DFT results

compound, symmetry, method, K0 [GPa]
N4Sc3Ti, "Pm-3m, no. 221", GGA-PBEsol, 234
GdGaO3, C2/m, GGA-PBEsol, 144
As4Ga3In3Sb2, "Cm, no. 8", GGA-PBEsol, 55
GeNbScSiTe8, "Cm, no. 8", PET-OMAD-S (machine-learned potential), 31